crystal, case, functional, remark, decadic logarithm of the forward rate coefficient in s⁻¹ at 200 °C, decadic logarithm of the forward rate coefficient in s⁻¹ at 300 °C, decadic logarithm of the forward rate coefficient in s⁻¹ at 400 °C
SiBr2CH3* → SiBrCH3* + Br* on Mo(110), -, harmonic transition-state theory on RPBE//rev-vdW-DF2, a reactant or product has no intact minimum; further bonds break past the saddle, 11.2, 11.4, 11.5
reaction C2* → 2 C* on Ru(0001) precovered with 11.8 F per nm², surface cell area 1.02 nm², harmonic transition-state theory on rev-vdW-DF2, "this method missed its lab check on clean surfaces' barriers; the layer rearranges into a higher form than its reference, and a lower one may exist; the barrier may be too high, as the path starts above the reactants' lowest state", -6.4, -3.0, -0.6